Simulation summary

an adlayer of atomic Cl on Ni/Si-terminated NiSi(010) (axes b < a < c), 1.16 nm² cell
functional: RPBE//rev-vdW-DF2
remark: not checked against measurements
adsorbate formation energy averaged over the layer, 11.3 nm⁻², with the chemical potential set by Cl2(g): -1.05 eV

CH2CHCH2 on CoSi2(110) with mixed Co/Si termination, 1.21 nm² of surface per periodic cell
functional: optB88-vdW//rev-vdW-DF2
remark: not checked against measurements
E_f per adsorbate at 0.8 nm⁻² (average, referenced to CH4(g) and H2(g)): 2.17 eV
E_f per adsorbate at 1.6 nm⁻² (average, referenced to CH4(g) and H2(g)): 2.14 eV
E_f per adsorbate at 2.5 nm⁻² (average, referenced to CH4(g) and H2(g)): 2.22 eV
E_f per adsorbate at 3.3 nm⁻² (average, referenced to CH4(g) and H2(g)): 2.25 eV
E_f per adsorbate at 4.9 nm⁻² (average, referenced to CH4(g) and H2(g)): 2.64 eV
E_f per adsorbate at 6.6 nm⁻² (average, referenced to CH4(g) and H2(g)): 2.98 eV